Simulation summary

La2ScInO6 (P21/c) | GGA-PBE | mean atomic volume: 14.0 Å³ per atom
ordered RuCl1.5Br1.5 (Amm2, orthorhombic), +3% axial strain in the [100] direction | rev-vdW-DF2 | d_max from Ru to its first coordination shell: 2.493 angstrom | mean ε_trans: -0.686 %
NbPb2ScO6 (P4/mmm, tetragonal) | r²SCAN | mean atomic volume: 13.5 Å³ per atom
rock-salt YTe (Fm-3m) | r²SCAN | electronic DOS in a window of about ±0.2 eV centered on the Fermi energy: 0.569 states/eV per atom | mean Fermi speed: 8.016 10⁵ m/s | relative energy vs. the P-6m2 polymorph: -31.19 meV/atom